| compound | space group | functional | result | measured |
|---|---|---|---|---|
| face-centered cubic ruthenium metal | - | r²SCAN | volumetric mass density 12.38 g/cm3; E_hull (compound itself excluded from the hull) 124 meV atom⁻¹; cohesive energy 6.17 eV atom⁻¹; density of states at the Fermi energy 1.05 per eV per atom | Ru (P63/mmc): cohesive energy = 6.68 eV per atom (heat of sublimation); Ru (hcp, P63/mmc): density = 12.37 g/cm³ |
| HfVO4 | P2/c | r2SCAN+U | volumetric mass density 7.90 g/cm3; E_hull (compound itself excluded from the hull) 13 meV atom⁻¹ | - |
| 2H-silver cobalt oxide | - | r2SCAN+rVV10 | volumetric mass density 7.68 g/cm3; E_hull (compound itself excluded from the hull) -107 meV atom⁻¹; cohesive energy 4.50 eV atom⁻¹ | - |
| lead bismuth oxyiodide | #107 | r²SCAN | volumetric mass density 8.42 g/cm3; E_hull (compound itself excluded from the hull) 17 meV atom⁻¹; cohesive energy 3.62 eV atom⁻¹ | - |